Compound & Symmetry & Case & Functional & γ$_{surf}$ [J m⁻²] \\
\hline
Sc$_{2}$LaSe$_{4}$ & Cmcm & (001) face & r²SCAN & 0.65 \\